First-principles data

Formula & System & Theory & Remark & Result \\
\hline
W impurity at the fcc Rh Σ9 (221)[1-10] symmetric tilt GB & 1.15 solutes per nm² of boundary & RPBE & the same calculation in r2SCAN missed its lab check & lowest segregation energy E_seg,min with respect to the most stable solute site in bulk Rh (negative if bound) -0.15 eV \\
Sn interfacial diffusion along the coincidence boundary between Rh(111) and 3C-SiC(111) terminated by Si & coincidence-site match of 4:3 surface cells, θ = 30°, SiC strain 0.7%, 0.7% & RPBE & the same calculation in r2SCAN missed its lab check; an idealized interface & solute segregation energy from the preferred site in bulk rhodium (negative for binding) -0.12 eV \\
Ca interface diffusion at the Rh(111) ∥ α-Al2O3(0001) CSL interface (Al-terminated) & coincidence-site match of 3:1 surface cells, θ = 30°, Al2O3 strain -2.2%, -2.2% & r²SCAN & this method missed its lab check; an idealized interface; the cell's two interfaces act on each other across the thin layer & solute segregation energy from the preferred site in bulk rhodium (negative for binding) -2.16 eV \\